Simulation summary

N substituting for S (site 8 of 9) in a sheet of W2Mo3S9Se (11.1% N) was studied in r²SCAN, where its a-axis lattice constant equals 3.169 Å, its cell parameter along the b axis equals 27.40 Å, its distance between the outermost atomic planes equals 3.716 Å, its mean distance between the dopant and its 3 nearest neighbours equals 1.999 Å and its relative variation of the area per atom equals -1.838 %.
Within LDA, a Pb5Se4Te(0 1 0) slab [Immm] (9.3 Å film) (remark: doubtful: it includes the strain energy of another functional's geometry) is found to have a surface energy σ of 0.4 J/m².
Pb on the Ag site (Pb_Ag) (site 1 of 2) in Ag2CuAsS4 [I-4] (1 in 8) was studied in r2SCAN+rVV10, where its ΔE_sub equals 0.7 eV.
Sc3Rh [Pnma] was studied in HSE, where its DOS within ~0.4 eV of EF equals 0.669 states/eV per atom.
HfZrSe2Te2 [Cm] was studied in rev-vdW-DF2, where its DOS within ~0.4 eV of EF equals 0.254 states/eV per atom.
Within revM06, Ga7AlAs8 [Fmm2] is found to have a calculated largest energy gap near the Fermi level of 3.210 eV and a calculated ε(lowest unoccupied) − ε(highest occupied) of 3.210 eV.
Within r2SCAN+SOC, a neutral Ge-site vacancy (V_Ge) in Ca3Au4Ge2 [C2/m] (36-atom cell) is found to have a DOS within ~0.4 eV of EF of 0.414 states/eV per atom.
a Pd6ZnIn5(0 1 0) slab [C2/m] (6.8 Å film) was studied in LDA, where its calculated energy band gap equals 0.0 eV.
Within r²SCAN, Sb on the Rh site (Sb_Rh) in A15 Nb3Rh (1 in 8) is found to have a ΔE_sub of 0.4 eV.
Within GGA-PBEsol, a neutral N interstitial in Sc2GaAlN4 [I-4] (32-atom cell, from the pure elements) is found to have an energy of formation of 2.4 eV.
Within WC, a Rb2Se5(0 1 0) slab [C2/m] (12.7 Å film) is found to have a calculated direct gap Eg,dir of 0.578 eV.
a SrAgCrTe3(0 1 0) slab [P21/m] (6.3 Å film) was studied in HSE, where its magnetic moment equals 0.5 μ_B/atom.